Calculations on Al2GaCo [No. 63] with HSE06 yield a lowest q = 0 optical phonon frequency ν_opt (minus sign if imaginary) of 96.88 1/cm.

Calculations on C10H2CuF12O4 [No. 2] (under 4 GPa pressure) with MACE-MPA-0+D3(BJ) (machine-learned potential) yield a lowest q = 0 optical phonon frequency ν_opt (minus sign if imaginary) of 44.16 1/cm.

Calculations on Al5InNSb5 [No. 156] with MACE-MPA-0 (machine-learned potential) yield a lowest q = 0 optical phonon frequency ν_opt (minus sign if imaginary) of -178.0 1/cm.

Calculations on C8H10 [No. 61] (-4.5% (100) biaxial strain, out-of-plane dimension fixed) with r2SCAN+D3(BJ) yield a lowest q = 0 optical phonon frequency ν_opt (minus sign if imaginary) of 15.83 1/cm.